Q: What does r²SCAN ΔSCF give for the Te_{Si}–Se_{Si} complex in diamond cubic Si (charge +2, atom: Te with 3 Si at 2.58 Å, part of the defect) (remark: such values missed their lab check, which had only other elements; one k-point can split like atoms by about 0.3 eV)?
A: The Te 3d BE shift referenced to the tellurium-on-silicon defect with charge +2 is -0.78 eV, the initial-state Te 3d binding-energy shift with respect to the Te_Si defect with charge +2 is -0.92 eV and the final-state component of the Te 3d CLS (vs. Te_Si with q = +2) is 0.14 eV.

Q: What does rev-vdW-DF2 give for the band of the Si-C stretch of CH3 bonded to Si (one mode per cell) at the reacting site before the step F* + SiMe3* → SiMe3F (earlier: SiMe3F dissociates at its bond to F) on bare Mo(110) (1.1 nm² cell) (remark: not checked against measurements)?
A: The per-cell infrared absorption intensity for light polarized normal to the surface is 2.1 km/mol.

Task: estimate the DD-PBE0 on HSE06 geometries result for Ca on Al's site next to Ca on Al's site in wurtzite AlN in P63mc (charge -1, spin 1/2, about Cs symmetry, nucleus: Al with 4 N at 1.84 to 1.89 Å, 1.84 Å from the atom with the most spin, mean of 2 alike).
Answer: quadrupole coupling constant CQ(²⁷Al) 4.35 MHz and Voronoi spin population of the atom -0.002 electrons

Q: What does r2SCAN meta-GGA give for vacancy-mediated Mn diffusion in cubic IrAl in Pm-3m, #221 (occupying the Al lattice site, associated with a missing Al atom)?
A: The net Bader charge of the Mn atom in the transition state is 0.91 e, the Mn magnetic moment at the saddle point is 4.00 Bohr magnetons, the relaxation volume at the saddle point is 2.4 Å^3 and the closest Mn-Ir contact in the saddle-point configuration is 2.37 Å.

Q: What does HSE06 hybrid DFT give for an O vacancy with added H near the interface of amorphous Al2O3 on amorphous SiO2 (5.2 Å into the amorphous Al2O3 from interface 1) (remark: one site in one model; its depth differs with its charge)?
A: The net magnetic moment (spin only) in charge state +1 is 0.00 Bohr magnetons, the shortest bond length of the H atom, to Al, charge state +1 is 1.634 Å and the IAO partial charge on H (charge state +1) is -0.24 e.

Task: estimate the PBE0-D3(BJ) on r²SCAN+rVV10 geometries result for the reaction P-O + CH3OH → P-OCH3 + H-O of one molecule with one P-O bond in BPSG with an atomic ratio B:P:Si = 3:2:14 (modeled as Si28B6P4O75) (minimum from a search over such bonds) (remark: the same calculation in r2SCAN+rVV10 missed its lab check on reaction energies; the glass is a bond-switching model).
Answer: energy of the product minus that of the free molecule plus the empty glass -0.69 eV

Task: estimate the LAK on r²SCAN geometries result for an In atom (bonded to 5 O at 2.07 to 2.20 Å) in amorphous In-Ga-O with In:Ga = 2:1 (pristine, quenched model 6) (remark: such values missed their lab check, which had only other elements; a learned potential made the glass).
Answer: QCC C_Q for In-115 227 MHz

Task: estimate the DD-PBE0 on HSE06 geometries result for the Hf_{Zr}–Cl_{O} complex in monoclinic ZrO2 (charge 0, spin 1/2, on the O site with 3 Zr at a mean 2.09 Å, about C1 symmetry, nucleus: Zr with 6 O at 2.10 to 2.27 Å and 1 Cl at 2.44 Å, with the most spin) (remark: hardly checked against measurements for such a metal; the orbital term is left out, and may be large; the isotropic part lacks core polarization).
Answer: Zr-91 spin-dipolar hyperfine constant A_dip (A∥ = A_iso + 2A_dip) -10.4 MHz

Task: estimate the RPBE on r²SCAN geometries result for Be impurity in orthorhombic TiSi2 in Fddd, #70 (chemical-potential range limited by precipitation of the pure elements or by vacancies forming spontaneously, without other compounds as competing phases) (remark: not checked against measurements).
Answer: Q_int (equilibrium, Ti-rich, from the most stable site) 1.98 eV and Q_int (equilibrium, Si-rich, from the most stable site) 1.33 eV

Q: What does r²SCAN-D4/SMD//B3LYP-D4 give for the oxidative attack of H2O2 on the Si–Si bond of Si(OH)3–SiH2OH (a cluster representing silicon) in water (3 additional explicit water molecules, 1 M etchant, stepwise oxidation) (remark: this method missed its lab check; the change with temperature is unreliable)?
A: The log10 k (Eyring, per bond, k in s⁻¹, 80 °C, 1 M etchant) is 2.5.

Task: estimate the r²SCAN+rVV10 result for AlMe2(OiPr) adsorbed on amorphous HfO2 with 6.7 F per nm² (intact molecule, surface coverage 0.84 nm^-2) (remark: one small patch, and a learned potential made the glass; the surface is metastable, as it has a lower form).
Answer: shortest O(adsorbate)-Hf(surface) bond length 2.13 Å, shortest Al(adsorbate)-O(surface) bond length 1.87 Å, largest Al-O bond length change upon adsorption 0.139 Å, largest C-O bond length change upon adsorption 0.031 Å and largest Al-C bond length change upon adsorption 0.029 Å

Task: estimate the B3LYP-D4/C-PCM result for the second intermediate (IM2) in Si-N bond cleavage by HF(aq) in silicon nitride modeled as the cluster Si(NHSiH3)2(NH2)-NHSiH3 (3 further explicit waters, etchant at 1 mol/L, associative path; at this point: adduct).
Answer: internuclear distance of the scissile Si–N bond to the leaving group 1.722 Å and angle subtended at the central atom by the added group and the leaving group 90 deg

Task: estimate the r²SCAN on PBEsol geometries result for Ga randomly substituted for Al in cubic Al in Fm-3m, #225 (5.8 defects per 100 lattice sites).
Answer: density of states at the Fermi level 0.38 states/(eV atom)

Q: What does optB88-vdW on rev-vdW-DF2 geometries give for an ordered monolayer of the phosphonic acid C4H11O3P (R-PO(OH)2 → RPO3H* + ½ H2, R = butyl) on clean RuAl(110) (3.99 × 10¹⁴ molecules/cm², 1 per cell) (remark: this kind of calculation missed its lab check; r2SCAN+rVV10's magnetism here may be an artefact; such changes were mostly too negative; noisy by about 0.05 eV)?
A: The work-function modification Δϕ due to the coating is -1.02 eV.

Q: What does LAK ΔSCF on r²SCAN geometries give for an In atom (with a share of the trapped electrons; neighbours O at 2.09, 2.16 and 2.17 Å; nearest metal In at 2.82 Å; 1.73 Å from the defect) at an O vacancy holding one H (charge -1; as H on metal; the missing O was bonded to 2 In and 2 Zn; nearest metals In at 1.7 Å, In at 2.1 Å, Zn at 2.3 Å, Zn at 2.3 Å and In at 3.2 Å) in amorphous In-Ga-Zn oxide (In:Ga:Zn = 4:2:3) (remark: not checked against measurements; a learned potential made the glass; metals trap two of the electrons, and in HSE06 such forms are almost never as stable as charge +1; without the cell's charged background, about 0.2 eV higher per unit of positive charge)?
A: The In 3d core-level shift (CLS) from the mean In binding energy in the pristine film is -0.29 eV.

Task: estimate the r²SCAN+rVV10 on r²SCAN geometries result for an additional nickel atom in an amorphous SiBCN matrix containing 8% hydrogen (lowest-energy site per supercell, averaged over supercells) (remark: not checked against measurements; the glass is a bond-switching model; the guest binds to a flaw of the glass in some cells; charge or spin leaves the guest in some cells).
Answer: (0/+) donor level above the valence band 0.92 eV

Q: What does RPBE on r²SCAN+rVV10 geometries give for a shorted capacitor of polar (Pca21) Hf0.5Zr0.5O2 (001) between Si-ended CoSi2(001) electrodes (8 cation planes thick, ordered alloy, fluorite-type CoSi2 strained to fit the film, abrupt single-domain model, polarization counted from cubic fluorite, with 1/2 O removed and 1/2 N added for each outermost cation at its top interface, polarized away from the top interface) (remark: not checked against measurements; the electrode is strained by up to 5.1%)?
A: The Δ(E_CBM − EF) at the top interface relative to the stoichiometric termination is -0.02 eV.

Q: What does DFT (PBEsol) give for Ru solute atom at a CSL interface of Mo(110) and Ti(0001) (interfacial solute density of one atom per 1.05 nm², 15:14 surface cells in coincidence at 0.4°, titanium layer strained by 1.4% and -0.6%) (remark: the same calculation in r2SCAN missed its lab check; an idealized interface, with no sites tried inside the Ti; the partner has distorted; may depend strongly on the coverage; a lower, rearranged form isn't counted)?
A: The solute-induced change in the work of separation per solute atom in the Rice-Wang model, solute on the Mo side after fracture (negative = embrittling) is 2.04 eV.

Q: What does RPBE//r²SCAN+rVV10 give for the etch step (*O)2Si(OH)2 + HF(g) + MeOH(g) → (*O)2SiF(OH) + CH3OH(g) + H2O(g) (HF replacing OH, with MeOH as the proton's relay) on hydroxylated α-quartz SiO2(0001) with 9.7 geminal silanols per nm² (surface unit cell of 1.44 nm²) (remark: r2SCAN+rVV10 missed its lab check on barriers)?
A: The intrinsic activation energy (relative to the adsorbed reactant) is 1.08 eV, the transition-state energy vs. reactants at infinite separation is 0.59 eV, the reverse reaction barrier with the products still adsorbed is 1.12 eV and the overall activation energy with desorption included, taken as the largest climb from any state to a later one is 1.08 eV.

Q: What does r²SCAN on HSE06 geometries give for Ca on Al's site next to Zr on Al's site in alpha-Al2O3 in R-3c (charge +2, spin 1, about C1 symmetry, nucleus: Zr with 6 O at 2.00 to 2.10 Å, part of the defect, 5.35 Å from the atom with the most spin) (remark: the isotropic part lacks core polarization; in a test radical the isotropic part was over 25% off the all-electron value)?
A: The Zr-91 spin-dipolar hyperfine constant A_dip (A∥ = A_iso + 2A_dip) is -0.05 MHz.

Task: estimate the r2SCAN meta-GGA result for an O atom (bonded to 4 In; 3.72 Å from the defect) at interstitial H (charge -1; as H on metal; nearest metals Zn at 1.8 Å, In at 1.9 Å, In at 2.3 Å, Zn at 2.8 Å and Zn at 3.2 Å) in amorphous In-Zn-O with In:Zn = 1:2 (remark: not checked against measurements; a learned potential made the glass; usually not the lowest form at this charge; includes a lasting rearrangement of the glass; without the cell's charged background, about 0.2 eV higher per unit of positive charge; with the core hole its sign may differ).
Answer: initial-state chemical shift of the O 1s binding energy from its mean in the defect-free film 0.05 eV and initial-state O 1s core-level binding energy shift relative to the same atom in the defect-free structure -0.04 eV

Q: What does r2SCAN meta-GGA give for V_O + N near the interface of m-HfO2(001) on amorphous SiO2 (in the amorphous SiO2, 0.6 Å away from interface 1) (remark: one site in one model; includes a wider rearrangement of the stack; its depth differs with its charge; not checked against measurements)?
A: The energy required to remove the N atom to a free neutral atom at fixed defect charge +2 is 1.43 eV.

Task: estimate the HSE06 hybrid DFT result for Fe on Si's site in 4H-SiC in P63mc (on the hexagonal site of Si, net spin 4 μB at charge 0 and 5 μB at charge -1) (remark: such values missed their lab check).
Answer: FWHM at 0 K of the luminescence from electron capture by a centre of charge 0 0.37 eV and emission bandwidth at 0 K for hole capture by a center of charge -1 0.35 eV

Q: What does r²SCAN ΔSCF give for a Si atom (bonded to 3 O at 1.65 to 1.70 Å and 1 Si at 2.41 Å; 1.2 Å from the defect's centre; 5.1 Å into the amorphous SiO2 from the electrode's outer plane) at an O vacancy (3.9 Å into the amorphous SiO2 from the electrode's outer plane) in a stack of amorphous SiO2 between TaN(001) electrodes with 4.0 more O per nm² (remark: atoms' shifts narrowly missed their lab check; one small model of the interface; the shift's zero is unsure by a few tenths of an eV; the frozen core made Si's shifts 12% too large in test molecules)?
A: The Si 2p binding energy shift with respect to the average in defect-free amorphous SiO2 at 3–5.5 Å from the metal is -1.11 eV.